compound  space group  system  method  result
Al2VO5  Cmcm  transition: either  HSE06 fit to orders  Curie-Weiss temperature by the fit to orders in HSE06 12 K
YIn2Sn  P4/mmm  -  the RPA on the bulk modulus (on r2SCAN's orbitals)  bulk modulus by the RPA 65.1 GPa